compound	symmetry	case	functional	remark	result
a-Si3N4 with 4.3 NH2/nm² and 4.3 NH/nm²	-	MoCl5 adsorbed on a full inhibitor layer of trichloro(propyl)silane (bound by Si(nPr)Cl3 + H* → SiC3H7Cl2* + HCl; 2.6 per nm²), lateral cell area: 1.16 nm²	transition-state theory on r2SCAN+rVV10	not checked against measurements; one patch of a glass that a learned potential made; the slab has a lower form; with estimated vibrations	Arrhenius activation energy of molecular desorption (400 °C) 0.61 eV; log10 of the prefactor of molecular desorption in s⁻¹ (400 °C) 16.5; log10 of the rate constant of molecular desorption in s⁻¹ (250 °C) 10.6; log10 of the rate constant of molecular desorption in s⁻¹ (400 °C) 11.9; log10 of the rate constant of molecular desorption in s⁻¹ (550 °C) 12.8
cuprite Cu2O	-	phosphorus dopant on an oxygen site, Δμi = 0 for all elements, relative to the elemental phases	rev-vdW-DF2 with HSE06 band edges	not converged with the cell's size; not checked against measurements	formation energy with Fermi level in mid gap 2.68 eV; most stable charge with Fermi level in mid gap 0.00 e
the gas-phase dissociation CHI → CH + I	-	-	CCSD(T)//ωB97X-D3(BJ)	not checked against measurements; a ground state's spin is unsure; spin-contaminated	bond dissociation energy at 0 K 2.63 eV
3C-SiC	F-43m	Ca on C's site	G0W0 from r2SCAN + r2SCAN relaxation energies	not converged with the cell's size; not checked against measurements	transition level above valence band (+2/+1) 1.59 eV
low-density amorphous structure of InGaZnO4 at 4.75 grams per cubic centimetre	-	O atom (bonded to 1 In, 1 Ga and 2 Zn at 1.86 to 2.32 Å), no defects, quench #8	r2SCAN with semicore states	such values missed their lab check; a learned potential made the glass	quadrupole coupling C_Q of ¹⁷O -2.20 MHz
reaction [La(H2O)9]³⁺ + H3SiO4⁻ ⇌ [La(H3SiO4)(H2O)7]²⁺ + 2 H2O in aqueous solution	-	ligand, in any protonation state: silicate	PBE0-D3(BJ)/SMD//B3LYP-D4 with no outer waters	the same calculation in ωB97M-V/SMD missed its lab check; the method's mean absolute error on like measurements is 8.8 log units	log10 of the binding constant at 25 °C 10.2
bare (0001)-oriented ruthenium surface	-	ordered monolayer of the thiol C7H8S (R-SH → RS* + ½ H2, R = benzyl), coverage 4.54 molecules nm⁻², 2 per surface cell	optB88-vdW on rev-vdW-DF2 geometries	not checked against measurements	reaction energy per molecule (from the uncoated surface and the gas, negative if favourable) -2.51 eV
antipolar Pbca phase of Hf0.5Zr0.5O2 with Al substituted on 6.25% of the cation sites and 1.56% of the O sites vacant for charge compensation	-	film constrained in plane to the (111) net of the polar phase, biaxially strained by +3%, own lowest-energy orientation, alloy modeled by one Hf15Zr15Al2O63 SQS	GGA-PBEsol	not checked against measurements	energy relative to the monoclinic film 47.5 meV per formula unit
the gas-phase reaction cyclo[CH(SiH3)CHCHCHCH] → cyclo[C(SiH3)CHCHCHCH] + H	-	-	PBE0-D3(BJ)	not checked against measurements	reaction enthalpy at 298 K 339.4 kJ/mol; reaction entropy at 298 K and 1 bar 129 J/(mol K)
Ce-doped monoclinic HfO2 (P21/c) with 6.25% of cation sites substituted	-	film constrained in plane to the (111) net of the polar phase, biaxially strained by +1%, own lowest-energy orientation, alloy modeled by one Hf30Ce2O64 SQS	r2SCAN+rVV10	the monoclinic phase is strongly distorted	mean Bader charge of Ce 2.42 e; mean Bader charge of Hf 2.73 e; mean Bader charge of O -1.36 e
wurtzite AlN (0001) slab model (space group P63mc, 6 cation layers, no substrate)	-	2×2 periodicity, ion pairs adsorbed at 3 per 33 Å², OH⁻ on the positive side and H⁺ on the negative side	r2SCAN+rVV10	not checked against measurements	polar displacement in the film's middle as a share of the bulk's (along the bulk's direction) 104 %; polar displacement of the cations relative to the anions in the film's middle (in-plane magnitude) 0.001 Å; polar displacement of the cations relative to the anions in the film's middle (toward the positive face) 0.611 Å
flat, adsorbate-free fcc Ir(221) surface	-	minimal surface repeat unit	r²SCAN	-	relaxation of the top interlayer spacing (negative if it contracts) -8.8 %
gas-phase reaction V(CF3)4 → V(CF3)3 + CF3	-	-	PBE0-D3(BJ)	the functionals disagree widely; a species has a lower, rearranged form	bond dissociation enthalpy at 298 K 188.0 kJ/mol; reaction entropy at 298 K and 1 bar 236 J/(mol K)
Al substituted at the Ta position in non-crystalline Ni50Ta50	-	avg. over sites	PBEsol on r2SCAN geometries	the same calculation in r2SCAN missed its lab check; a learned potential made the glass; only 2 sites gave a value; sites were chosen for an easy hop of the host's atom	activation energy of the vacancy hop relative to Ta's own (barrier difference less binding) 0.10 eV
W-site Na in free-standing 2H-WSe2 single layer	-	-	dielectric-dependent range-separated hybrid r2SCAN	-	highest stable charge 1 e; lowest stable charge -2 e
a-In–Ga–Zn–O with cation ratio In:Ga:Zn = 1:1:2	-	In atom (bonded to 6 O at 2.10 to 2.30 Å), no defects, quench #1	r2SCAN with semicore states	such values missed their lab check, which had only other elements; a learned potential made the glass	quadrupole coupling C_Q of ¹¹⁵In 193 MHz
O vacancy near the (0001)-oriented 4H-SiC/Al2O3 interface	-	2.9 Å into amorphous Al2O3 from interface 1 (Si face, (0001), of 4H-SiC), site bonded to 3 Al	TASK	one site in one model; includes a wider rearrangement of the stack; not converged with the cell's size; a lower structure may be missing; the same calculation in HSE06 missed its lab check	transition level above valence band of 4H-SiC (+2/0) 1.25 eV
isolated He⁰–Ag⁰ atom pair	-	lowest state identified, negative values mean the silver end is negative	scalar-relativistic r2SCAN	-	dipole moment (0.3 Å apart) -0.34 D; dipole moment (0.35 Å apart) -0.31 D; dipole moment (0.4 Å apart) -0.30 D; dipole moment (0.45 Å apart) -0.31 D; dipole moment (0.5 Å apart) -0.34 D; dipole moment (0.6 Å apart) -0.52 D
AsNb	No. 109	self-supporting film (orientation (112), thickness 1.13 nm), asymmetric slab of 10 atomic layers, Nb-terminated top surface	r²SCAN	not checked against measurements; magnetic here, unlike the bulk, perhaps spuriously	excess energy over the bulk crystal (0 K) 0.357 eV/atom; excess energy per nominal surface area (0 K) 1.83 J/m²
the gas-phase ion-pair formation e⁻ + ScH(OMe)2 → ScH(OMe)⁺ + OCH3⁻ + e⁻	-	-	PBE0-D3(BJ)//ωB97X-D3(BJ)	not checked against measurements	thermochemical threshold energy at 0 K 9.55 eV
gaseous SbH2(OiPr)	-	name: dihydrido(isopropoxo)antimony	B2GP-PLYP-D3(BJ)//ωB97X-D3(BJ)	not checked against measurements	vertical ionization energy 9.82 eV; adiabatic electron affinity 0.05 eV; anion vertical detachment energy 1.48 eV
(111)-stacked superlattice of SrO and BaO, both in the sodium chloride structure	-	alternating slabs of 2 and 1 cation planes, no applied stress, P-3m1, pseudocubic basis (a ≤ b ≤ c)	GGA-PBEsol	not checked against measurements	lattice constant a 5.247 Å; lattice constant b 5.247 Å; lattice constant c 5.247 Å; volume per formula unit 36.12 Å³; largest deviation of a cell angle from 90° 0.2 degrees
am-Al2O3 with a surface OH concentration of 7.2 per nm²	-	C atom (bonded to 2 F, and to O and Al of the surface) of intact adsorbed CF2, surface coverage 0.90 nm⁻²	HSE06 ΔSCF on r2SCAN+rVV10 geometries	not checked against measurements; one small patch, and a learned potential made the glass; the surface is metastable, as it has a lower form; at best metastable, as a reacted form is lower; a bond of the surface opens	core-level C 1s binding-energy shift (relative to C bonded to 2 F in gaseous CF2) -4.08 eV
an SnS-type monolayer of GeS	-	at -1% biaxial strain, relaxed from a polar start	DFT-LDA	not checked against measurements	valence band maximum relative to the vacuum above -4.506 eV; conduction band minimum relative to the vacuum above -3.509 eV
an O vacancy holding one H in amorphous In-Ga-Zn oxide (In:Ga:Zn = 2:1:3)	-	mean over sites	DD-PBE0 + transition-state theory with r2SCAN prefactors	a learned potential made the glass; not checked against measurements; in r2SCAN it would probably ionise first at some sites	log10 of the lowest-barrier hop's rate per second (charge +1, from H on metal to a hydroxyl, at 100 °C) -3.7; log10 of the lowest-barrier hop's rate per second (charge +1, from H on metal to a hydroxyl, at 250 °C) 1.0; log10 of the lowest-barrier hop's rate per second (charge +1, from H on metal to a hydroxyl, at 400 °C) 3.8
hydroxylated hexagonal La2O3(0001), with 10.0 OH per nm²	-	etch step *La + *OH + HBr(g) → *La-Br + H2O(g) (HBr turning OH into H2O), 1.20 nm² cell	transition-state theory on r2SCAN+rVV10	not checked against measurements; a higher saddle may lie on the way; a lower path may exist; the products lie above the transition state; the saddle covers only a later part of the step; the saddle may be that of another motion; the surface has many forms, and lower ones may exist; the surface is metastable, as it has a lower form	log10 of the rate constant of crossing the barrier in s⁻¹ (from the start of the path, 25 °C) -0.3; log10 of the rate constant of crossing the barrier in s⁻¹ (from the start of the path, 250 °C) 5.4; log10 of the rate constant of crossing the barrier in s⁻¹ (from the start of the path, 600 °C) 8.5
amorphous WO3 with 4.1 OH per nm² (a model of tungsten's native oxide)	-	reaction Hf(NMe2)4 → HfC8H24N4(H2)* (in which the surface's O-H bond parts, with what it took from the surface in brackets; Hf(NMe2)4 = tetrakis(dimethylamido)hafnium) at a full inhibitor layer of (dimethylamino)trimethylsilane (bound by SiMe3(NMe2) + H* → SiC3H9* + C2H7N; 2.7 per nm²), 1.46 nm² cell, gas at 10 Pa	transition-state theory on HSE06-D3(BJ)//r2SCAN+rVV10	not checked against measurements; a higher saddle may lie on the way; from a constrained structure, not a true saddle; one patch of a glass that a learned potential made; the product can fall back, so it assumes a further step that takes 1 s; with estimated vibrations	log10 of the net rate per site in s⁻¹, ignoring competing reactions (150 °C) -37.5; log10 of the net rate per site in s⁻¹, ignoring competing reactions (250 °C) -33.9; log10 of the net rate per site in s⁻¹, ignoring competing reactions (350 °C) -31.5
W (110), bare	-	reaction iPrOH → C3H7O* + H* (by C-H scission; iPrOH = isopropanol), supercell area 1.13 nm², p_gas = 10 Pa	transition-state theory on rev-vdW-DF2//r2SCAN+rVV10	this method missed its lab check on sticking probabilities; a lower path may exist; assumes that the H is carried off; with estimated vibrations	log10 of the net rate per site in s⁻¹, ignoring competing reactions (150 °C) 4.5; log10 of the net rate per site in s⁻¹, ignoring competing reactions (250 °C) 4.2; log10 of the net rate per site in s⁻¹, ignoring competing reactions (350 °C) 3.8; log10 of the net rate per site in s⁻¹, ignoring competing reactions (450 °C) 3.4
α-quartz SiO2(0001) with 9.7 geminal silanols per nm²	-	reaction O-H* + HfCl4 → O-HfCl3* + HCl (first ligand exchange), 1.44 nm² cell	transition-state theory on rev-vdW-DF2//r2SCAN+rVV10	r2SCAN+rVV10 missed its lab check on barriers; a higher saddle may lie on the way; the products lie above the transition state	log10 of the rate of crossing the barrier in s⁻¹ (from the gas at 1 Torr, per free site, 100 °C) 3.6; log10 of the rate of crossing the barrier in s⁻¹ (from the gas at 1 Torr, per free site, 200 °C) 2.9; log10 of the rate of crossing the barrier in s⁻¹ (from the gas at 1 Torr, per free site, 300 °C) 2.4; log10 of the rate of crossing the barrier in s⁻¹ (from the gas at 1 Torr, per free site, 400 °C) 2.1; log10 of the rate constant of crossing the barrier in s⁻¹ (from the adsorbed state, 100 °C) 5.8; log10 of the rate constant of crossing the barrier in s⁻¹ (from the adsorbed state, 200 °C) 7.2
AlN (wurtzite), Lu content 8.33% of cation sites	-	(0001) epitaxial film, +3% biaxial strain, alloy modeled by one Al44Lu4N48 SQS	r²SCAN	not checked against measurements	longitudinal sound speed along c at open circuit 8.91 km/s
CaSi	No. 63	substitutional Cl (Cl_Ca) in the off-centre configuration	r²SCAN	-	relaxation volume (192-site supercell) 10.4 Å³; distance from the defect atom to the nearest Ca atom 2.74 Å; displacement of the Cl defect atom from the center of its site 1.36 Å; Bader charge of the Cl defect atom -0.84 e
wurtzite GaN	No. 186	vacancy–magnesium defect pair (V_Ga–Mg_Ga), charge -1, spin 3/2, about C1 symmetry, nucleus: N with 3 Ga at 1.93 to 1.94 Å, 3.6 Å from the atom with the most spin	HSE	-	net p spin on the atom (in its PAW sphere) 0.528 electrons